formula  system  theory  remark  surface energy (mean of both faces, relative to the crystal and free HCl at 0 K) [J/m²]  energy relative to the bulk monoclinic (P21/c) phase and free HCl at 0 K [meV per cation]  energy of the crystal that it was cut from relative to the bulk monoclinic (P21/c) phase [meV per cation]  energy change from the bare film (per HCl taken up, negative if favorable) [eV]
free-standing (110) slab of polar orthorhombic (Pca21) HfO2 with 8 cation layers  c as the polar axis, uptake of 3 HCl per surface in a 36 Å² cell  PBEsol on r2SCAN+rVV10 geometries  not checked against measurements  -0.33  -32.6  60.0  -1.524